- Ta₂MoO₆ (P3̄1m): MACE-MPA-0 (machine-learned potential) min. optical phonon freq. at Γ (imag. as negative) 55.59 cm^-1